CaIr$_2$O$_6$ (space group P-31m, #162)
functional: r2SCAN+DMFT at 600 K with no U on the anions, paramagnetic, from the conductivity under 0.5 eV
remark: as a metal, which may be false
ħω_p (DMFT, σ(ω) integrated from 0 to 0.5 eV): 2.23 eV

Cs2NaInF6 (space group Fm-3m), (110) surface
functional: r2SCAN
specific surface energy: 0.42 J m-2

Ca2Rh3Ge (space group R-3m)
functional: anisotropic Eliashberg theory in PBEsol
superconducting critical temperature T$_c$ (anisotropic Migdal–Eliashberg): 0.1 K

BaO$_6$Pt$_2$ (space group P-31m, #162)
functional: r2SCAN
density: 7.50 g/cm3
formation energy with respect to competing phases: 45 meV atom⁻¹
cohesion energy: 4.53 eV atom⁻¹
DOS at E$_F$: 0.08 per eV per atom